Calculated properties

| crystal | method | result |
|---|---|---|
| surface composed of F–Si–NH–Si–Cl dimers | PBE | strain plus steric repulsion energy 0.22 eV per dimer; ionisation energy 5.27 eV |
| HO–Si(O)(O)–Si–NH₂ surface dimer under −0.5% strain | PBE | strain plus steric repulsion energy 0.53 eV per dimer; ionisation energy 4.21 eV |
| sulfur-bridged dimer F-Si(O)-S-Si-CCH strained by +1% | PBE | strain plus steric repulsion energy 1.13 eV per dimer; ionisation energy 4.91 eV |
| silicon dimer capped by H₂N (left) and Cl (right) | PBE | strain plus steric repulsion energy 0.03 eV per dimer |